First-principles data

formula  space group  system  method  result
Zn2AuAl  P4/mmm  in the Ag2AuAl lattice  PBEsol  mean distance to the nearest neighbour 2.809 Å; mean distance from the Zn site to its 12 nearest neighbours 2.849 Å
Sb2Te3  R-3c  +2% strain along the [1-100] axis, no transverse cell relaxation  r²SCAN  mean distance to the nearest neighbour 2.961 Å; longest distance from Sb to its first shell of neighbours 3.281 Å
ZnGeO3  R-3c  in the ZnSnO3 lattice  HSE06  mean distance to the nearest neighbour 2.026 Å; mean distance from the Ge site to its 6 nearest neighbours 2.030 Å
Ni2CoAgIn2  Amm2  in the Ni2AuAgIn2 lattice  r²SCAN  mean distance to the nearest neighbour 2.580 Å; mean distance from the Co site to its 10 nearest neighbours 2.836 Å
VCo2Pb  I4/mmm  in the VCo2Ge lattice  PBEsol  mean distance to the nearest neighbour 2.465 Å; mean distance from the Pb site to its 8 nearest neighbours 2.465 Å
Hf2InSi2  Immm  in the Hf2AlSi2 lattice  r²SCAN  mean distance to the nearest neighbour 2.504 Å; mean distance from the In site to its 4 nearest neighbours 2.534 Å
PbLi4P2  Cmmm  in the CaLi4P2 lattice  r2SCAN+D3(BJ)  mean distance to the nearest neighbour 2.473 Å; mean distance from the Pb site to its 16 nearest neighbours 3.132 Å
Fe5Co3PtNi  P4mm  -1.5% strain along the [110] axis, no transverse cell relaxation  PBEsol  mean distance to the nearest neighbour 2.420 Å; shortest distance from Pt to its first shell of neighbours 2.638 Å; longest distance from Pt to its first shell of neighbours 2.667 Å